DFT results

According to r2SCAN+U, K2Mn3(AsO4)3 (C2/c) has an electrons per atom (filled shells, K 3p) of 6.0, a band centre from the Fermi level (filled shells, K 3p) of -12.32 eV, an electrons per atom (filled shells, Mn 3d) of 5.1, a band centre from the Fermi level (filled shells, Mn 3d) of -3.09 eV, an electrons per atom (filled shells, As 4s) of 0.5 and a band centre from the Fermi level (filled shells, As 4s) of -9.80 eV.